Simulation summary

r²SCAN gives tetragonal CuRhLaP₂ in I-4m2, no. 119 a field gradient Vzz (La) of -1.54 ×10²¹ V/m², a field gradient's asymmetry (La) of 0.00, a quadrupole coupling size (La) of 7.66 MHz, a highest NQR line (La) of 1.64 MHz, a field gradient Vzz (Rh) of 1.34 ×10²¹ V/m² and a field gradient's asymmetry (Rh) of 0.00.
r²SCAN predicts that tetragonal AuAgCaSi₂ in I-4m2, no. 119 has a wavelength (dip in reflectance) of 600 nm and a reflectance (dip in reflectance) of 34 %.
r²SCAN predicts that trigonal SrBa₃Si₂O₈ in P-3m1, no. 164 has a mean Bader charge (Ba) of 1.60 e, a mean Bader charge (Sr) of 1.60 e, a mean Bader charge (Si) of 3.29 e and a mean Bader charge (O) of -1.62 e.
r²SCAN gives Y4Ta2Si3C3 in C2/c a nearest neighbours (Ta–C) of 2.14 Å, a nearest neighbours (Si–Si) of 2.46 Å and a nearest neighbours (Y–C) of 2.48 Å.